Calculated properties

Within HISS+SOC, the (11-20) ordered CdS0.75Te0.25 surface in R3m, rhombohedral (film thickness 10.6 Å) is found to have a calculated direct band gap of 2.109 eV.